- SrMgIr2Si [P4/nmm]: PBEsol + spin-orbit coupling median phonon energy weighted by contribution to the resistivity at 77 K 11 meV
- orthorhombic NbO(PO4) [Pna21, #33]: r2SCAN Nb RMS displacement per axis at 298 K 0.069 angstrom, P RMS displacement per axis at 298 K 0.069 angstrom, O RMS displacement per axis at 298 K 0.118 angstrom